Simulation summary

formula & space group & system & theory & remark & substitutional energy [eV] \\
\hline
hexagonal Mn$_3$Ge & - & Sc incorporated on the Mn sublattice, 1 in 18 & PBEsol & - & 0.21 \\
tetragonal PtPdCu$_6$ & P4/mmm & Ni incorporated on the Pd sublattice, 1 in 4 & PBEsol & - & 0.55 \\
hexagonal Ru$_2$B$_3$ & P6$_3$/mmc & Ni incorporated on the Ru sublattice, 1 in 16 & PET-OMat-S (machine-learned potential) & - & 1.27 \\
Mo3ReS6Te2 & P1 & As substituting for S (site 6 of 6), 1 in 12 & PET-OMAD-S (machine-learned potential) & doubtful: it includes the strain energy of another functional's geometry & 0.79 \\
orthorhombic TaCoSi & Pnma & Nb incorporated on the Ta sublattice, 1 in 8 & r2SCAN & - & -0.06 \\
SnTeS4 & - & Ta substituting for Sn in a sheet, 1 in 12 & rMS-RPBEl & doubtful: it includes the strain energy of another functional's geometry & -1.79 \\
tetragonal MgCdZn$_2$O$_4$ & I-4 & As incorporated on the O sublattice, 1 in 16 & HSE06 & doubtful & 5.50 \\
rhombohedral BaCaPtAl & R3m & Sr incorporated on the Ba sublattice, 1 in 7 & PET-MAD-S 1.6 (machine-learned potential) & - & -0.01 \\